SrVSbO6 (space group P312, no. 149) by r2SCAN => net magnetic moment μ 0.00 μ_B/atom
SrMgF4 (strontium magnesium fluoride) (space group Cmc21, no. 36) by r2SCAN => net magnetic moment μ 0.00 μ_B/atom
orthorhombic perovskite yttrium cobaltite by r2SCAN+U => net magnetic moment μ 0.00 μ_B/atom
rutile nickel fluoride by r2SCAN+U => net magnetic moment μ 0.00 μ_B/atom
AuGaAl (space group F-43m, no. 216) by PBEsol => net magnetic moment μ 0.00 μ_B/atom
NaTe3 (space group Cmcm) by r2SCAN+rVV10 => net magnetic moment μ 0.00 μ_B/atom
Y2BeN2S (space group R-3m, no. 166) by r2SCAN => net magnetic moment μ 0.00 μ_B/atom
Aurivillius-phase barium bismuth tantalate (space group I4/mmm, no. 139) by r2SCAN => net magnetic moment μ 0.00 μ_B/atom
Cs2BaF4 (space group I-42d) by r2SCAN => net magnetic moment μ 0.00 μ_B/atom
TiBeSi (space group P-6m2, no. 187) by r2SCAN => net magnetic moment μ 0.00 μ_B/atom
FeGaTe2 (space group C2/m, no. 12) by r2SCAN+rVV10 => net magnetic moment μ 0.00 μ_B/atom
LaAs2O4I (space group Amm2, no. 38) by r2SCAN+rVV10 => net magnetic moment μ 0.00 μ_B/atom